Computed values

aqueous [La(C2H4NO2)(H2O)8]²⁺ ion, tricapped trigonal prismatic, singlet, ligand bound by 1 carboxyl O; ligand, in any protonation state: glycinate by ωB97M-V/SMD//B3LYP-D4 with no outer waters → Wiberg bond order from La to the ligand's carboxyl O 0.26, lowest Wiberg bond order from La to water 0.22, highest Wiberg bond order from La to water 0.29
gas-phase dissociative ionization e⁻ + GaH2(SiMe3) → GaH2 + SiMe3⁺ + 2 e⁻ by r2SCAN-D4//ωB97X-D3(BJ) (remark: not checked against measurements) → thermochemical threshold energy at 0 K 9.06 eV
gas-phase dissociative electron attachment e⁻ + GeF4(SMe2) → GeF3(SMe2) + F⁻ by PBE0-D3(BJ)//ωB97X-D3(BJ) (remark: not checked against measurements) → thermochemical threshold energy at 0 K 1.63 eV
amorphous In-Ga oxide (In:Ga = 2:1), O atom (bonded to 3 In; 3.26 Å from the defect) at interstitial H (charge +1; as a hydroxyl; nearest metals Ga at 2.4 Å, In at 2.7 Å, Ga at 2.8 Å, Ga at 3.0 Å and In at 3.2 Å) by r²SCAN (remark: not checked against measurements; a learned potential made the glass; without the cell's charged background, about 0.2 eV higher per unit of positive charge; with the core hole its sign may differ) → initial-state O 1s binding-energy shift (relative to its element's mean in the defect-free film) -0.39 eV, initial-state O 1s binding-energy shift (relative to the same atom without the defect) 0.03 eV
the reaction Al(CH3CH(CH3)O)(C2H5)2* → Al(C2H5)2* + CH3CH(CH3)O* on Al-terminated γ-TiAl(110) by harmonic transition-state theory on RPBE//rev-vdW-DF2 (remark: a reactant or product has no intact minimum) → log10 of the forward rate constant in s⁻¹ (200 °C) 4.8, log10 of the forward rate constant in s⁻¹ (300 °C) 6.2, log10 of the forward rate constant in s⁻¹ (400 °C) 7.3, log10 of the reaction probability per collision from the gas (300 °C) -8.8
zinc-blende SiGe (space group F-43m), Ir on Si's site, an ordered alloy, charge +1, atom: Si with 4 Ge at 2.40 to 2.42 Å, 3.9 Å from the defect by r2SCAN ΔSCF (remark: such values missed their lab check; one k-point can split like atoms by about 0.3 eV; the frozen core may make Si's shifts 10 to 20% too large) → core-level Si 2p binding-energy shift (relative to the perfect crystal) 0.18 eV, initial-state part of the Si 2p shift (relative to the perfect crystal) 0.22 eV, final-state (screening) part of the Si 2p shift (relative to the perfect crystal) -0.04 eV
vitreous SiO2, reaction Si-O + H2O → Si-OH + H-O of one molecule with one Si-O bond, at one 1.63 Å bond picked as typical, with the attacked Si bonded to 4 O, and the leaving O to 2 Si at an angle of 126° to the bond by r2SCAN+rVV10 (remark: a learned potential made the glass) → theoretical gap of the cell at Γ (before the molecule comes) 6.22 eV, theoretical gap of the cell at Γ (with the molecule beside it, before it reacts) 5.53 eV, theoretical gap of the cell at Γ (at the transition state) 5.61 eV, theoretical gap of the cell at Γ (in the product) 6.10 eV
fluorinated α-Al2O3(1-102), with 8.2 terminal F and 8.2 bridging F per nm², surface O atom (bonded to 4 Al; 3.5 Å below the surface's top heavy atom; one of 10 alike) by r2SCAN ΔSCF on r2SCAN+rVV10 geometries (remark: its lab check passed, but had no case like this; the surface is metastable, as it has a lower form) → core-level O 1s binding energy (from the vacuum level, calibrated to one measured line) 541.02 eV, core-level O 1s binding-energy shift (relative to the substrate's own line) -0.14 eV, initial-state part of the O 1s shift (relative to the substrate's own line) -0.21 eV, final-state (screening) part of the O 1s shift (relative to the substrate's own line) 0.07 eV
tetragonal lead titanate, Ru incorporated on the Pb sublattice (RuPb) by r²SCAN (remark: the spin is unsure) → unpaired electrons (charge +4) 0.0, unpaired electrons (charge +1) 3, unpaired electrons (charge 0) 2, unpaired electrons (charge -1) 1, unpaired electrons (charge -2) 0.0, local moment on the Ru atom (charge +1, in its PAW sphere) 2.37 μB
gaseous AgCl(NH3), name: amminechlorosilver by ωB97X-D3(BJ) → zero-point energy 1.076 eV, lowest harmonic wavenumber 92 cm-1, highest harmonic wavenumber 3622 cm-1
a-SiOC (9 at.% C, H-free, Si42C10O64 supercell), reaction Si-O + NH3 → Si-NH2 + H-O of one molecule with one Si-O bond, at one 1.61 Å bond picked as typical, with the attacked Si bonded to 4 O, and the leaving O to 2 Si at an angle of 129° to the bond, in the product by r2SCAN+rVV10 (remark: the glass is a bond-switching model; the attacked bond doesn't fully break) → Bader charge of the attacked Si 3.24 e, Bader charge of the leaving O -1.52 e, Bader charge of the molecule's N -1.64 e, Bader charge of the transferred H 0.68 e
gaseous Si(SiH3)Cl, name: chloro(silyl)silicon by ωB97X-D3(BJ) → Si-Si distance 2.389 Å, Si-Cl distance (center to ligand) 2.084 Å, Cl-Si-Si angle (at the central atom) 93 degrees